## Pd2Rh7Ni [C2]
HSEsol results
calculated energy band gap: 0.00 eV